Computed values

| Formula | Symmetry | Case | Functional | Remark | Result |
|---|---|---|---|---|---|
| Ga2SeTe2 | R-3m | - | rVV10 | - | crystal density 5.965 g/cc; mean nearest-neighbour distance 2.796 angstrom; cell parameter a 4.077 angstrom; c 27.48 angstrom; ⟨dNN⟩ (Ga site, 6-fold coordination) 2.840 angstrom |
| Hf₃InN | Pm3̄m, no. 221 | in the unit cell of Ti₃InN | DFT-HSE06 | - | lowest zone-centre optic mode frequency (negative when imaginary) -45.06 cm-1 |
| MgCd₂ZnSe₄ | Pm, no. 6 | - | TASK | - | conduction-band effective mass 0.19 m_e |
| K₂InI₅ | C2, no. 5 | - | AM05 | - | atomic volume 52.0 Å^3/atom |
| ordered HgS₀.₂₅Se₀.₇₅ | P3m1, no. 156 | - | PET-OMAD-S (machine-learned potential) | - | lowest zone-centre optic mode frequency (negative when imaginary) 17.80 cm-1 |
| Pb₃Sn₂SeTe₄ | R3̄m, no. 166 | - | MACE-MPA-0 (machine-learned potential) | - | atomic volume 33.3 Å^3/atom |
| Cs₂KIrH₆ | Fm3̄m, no. 225 | - | DFT-r2SCAN | - | formation enthalpy -0.44 eV atom⁻¹ |
| Ca₄AuCu | I422, no. 97 | - | SOGGA11 | - | formation enthalpy -0.28 eV atom⁻¹ |
| BaLaCuO4 | I4mm | +3% biaxial strain in the (001) plane | HLE17 | - | DOS near EF (about ±0.2 eV) 0.265 states/eV per atom |
| Sn₃CSi₆ | Cm, no. 8 | - | DFT-PBEsol | - | formation enthalpy 0.23 eV atom⁻¹ |
| Mg₃Zn₄Te₇ | R3m, no. 160 | - | SevenNet-l3i5 (machine-learned potential) | - | elastic stiffness c44 13.64 GPa; ν_VRH 0.318; vL (polycrystal) 3.615 km s⁻¹; shear sound speed (polycrystalline) 1.870 km s⁻¹; Debye temperature from elastic wave velocities 197.0 K |
| Ti₂ZrC₃ | Immm, no. 71 | in the unit cell of Ti₂VC₃ | DFT-PBEsol | - | e-ph coupling constant 0.157; electronic MFP λe (T = 300 K) 32.00 nm |
| In₃GaAlSb₅ | Cm, no. 8 | pressurized to 4 GPa | DFT-HSE06 | - | atomic volume 30.3 Å^3/atom |
| TiMnRhGe | F4̄3m, no. 216 | (001)-plane biaxial strain: -0.8% | HISS | - | computed bandgap 1.23 eV |
| Zr₂NbC₂N | I4/mmm, no. 139 | - | DFT-r2SCAN | - | formation enthalpy -1.14 eV atom⁻¹ |
| PtSiS | Pca2₁, no. 29 | - | SCAN | - | atomic volume 16.0 Å^3/atom |
| TiAg₂Au | Fmmm, no. 69 | - | BEEF-vdW | doubtful: the cell and its end members may not have kept one structure | energy relative to the composition-weighted average of TiAu₃ and TiAg₃ in their I4/mmm forms -14.09 meV/atom |
| Te₂Se | P6₃mc, no. 186 | pressurized to 1.5 GPa | r²SCAN+D3(BJ) | - | change in cell volume -4.540 % |
| Ta₆C₅ | C2/m, no. 12 | (001)-plane biaxial strain: +2% | SevenNet-l3i5 (machine-learned potential) | - | energy relative to the unstrained structure 9.995 meV/atom; mean biaxial stress (tension positive) 6.547 GPa |
| Mg₂NiSi | P6₃/mmc, no. 194 | - | DFT-r2SCAN | - | cell parameter a 4.092 angstrom; c 8.608 angstrom; crystal density 3.603 g/cc; mean nearest-neighbour distance 2.552 angstrom |
| AgNbSe₃ | Cmcm, no. 63 | - | DFT-r2SCAN | - | computed bandgap 0.00 eV |
| Ga₃AlAs₂Sb₂ | R3m, no. 160 | +2% axial strain in the [11̄00] direction | MACE-MPA-0 (machine-learned potential) | - | lowest zone-centre optic mode frequency (negative when imaginary) 40.44 cm-1 |
| PtAg₅ | P4/mmm, no. 123 | - | DFT-r2SCAN | - | c-axis resistivity–mean free path product 13.04 10⁻¹⁶ Ω m²; energy difference ΔE with respect to the P6̄2m phase 5.29 meV/atom |
| hcp Ru | P6₃/mmc, no. 194 | +3% axial strain in the [112̄0] direction | EAM (force field) | without LO-TO splitting | ω_max(Γ) 339 cm-1 |